With rev-vdW-DF2, we obtain for CHCHCCHCHC_ad → CCHCHCCHC_ad + H_ad on TiSi2(021) (C49 phase, Si termination, axes b > c > a) (remark: this method missed its lab check; the surface itself rearranges) an Ea from the adsorbed reactant of 0.89 eV.
With RPBE//rev-vdW-DF2, we obtain for the reaction SiF3I* → SiF3* + I* on Si-terminated TaSi2(10-12) (remark: the reactant is unbound in this method, so this means little) an Ea from the adsorbed reactant of 0.54 eV.
With RPBE//rev-vdW-DF2, we obtain for the elementary step CH3CH(O)CH2NC* → CH2CH(O)CH2NC* + H* on the Ni-terminated (100) surface of δ-Ni2Si (axes b < a < c) an Ea from the adsorbed reactant of 0.98 eV.
With rev-vdW-DF2, we obtain for the reaction CHNH2* → NH2* + CH* on Si-terminated NiSi2(111) (remark: this method missed its lab check) an Ea from the adsorbed reactant of 1.11 eV.
With optB88-vdW//rev-vdW-DF2, we obtain for the loss of one H atom from adsorbed Rh(CH2CHCH2) to the Rh(211) surface, leaving Rh(CH2CHCH)* and H* (remark: the same calculation in rev-vdW-DF2 missed its lab check) an Ea from the adsorbed reactant of 0.46 eV.
Calculations on CCH2CH2CCCH2CHC* → CCH2CH2C* + CCH2CHC* on Ir(211) with rev-vdW-DF2 (remark: this method missed its lab check) yield an Ea from the adsorbed reactant of 1.37 eV.
Calculations on the reaction Mo(CH3C(CH2)(CH3)N)((CH3)3CN)(N(CH3)2)2* → Mo((CH3)3CN)(N(CH3)2)2* + CH3C(CH2)(CH3)N* on Mo(321) with r2SCAN+rVV10//rev-vdW-DF2 (remark: the same calculation in rev-vdW-DF2 missed its lab check) yield an Ea from the adsorbed reactant of 0.96 eV.
With RPBE//rev-vdW-DF2, we obtain for dissociation of adsorbed cyclo[C(CHC)CHCCHCHCH] into cyclo[C(CHC)CCCHCHCH]* and H* on Ru(10-11) an Ea from the adsorbed reactant of 0.65 eV.